Simulation summary

## Cs2LiRhF6 (space group Fm-3m, cubic)
DFT (r2SCAN) results
volume: 16 Å³ per atom

## Ru4CuGa5 (space group P4/mmm)
r2SCAN+SOC results
volume: 13 Å³ per atom

## NbW2Re4 (space group I4mm, tetragonal)
SCAN+rVV10 results
volume: 15 Å³ per atom

## AgMg5 (space group I4/mcm, tetragonal)
DFT (PBEsol) results
volume: 22 Å³ per atom

## CaMnAlIn2 (space group P4/mmm, tetragonal)
DFT (PBEsol) results
remark: not the ground state; doubtful
volume: 23 Å³ per atom

## Co3Pt4Cu (space group P4/mmm, tetragonal)
EAM (force field) results
volume: 13 Å³ per atom

## AgCdGaTe2Se (space group Cc, monoclinic), +1.5% biaxial strain in the (100) plane
DFT (r2SCAN) results
volume: 31 Å³ per atom

## Ti2InTe4 (space group P2/m, monoclinic)
MACE-MPA-0 (machine-learned potential) results
volume: 31 Å³ per atom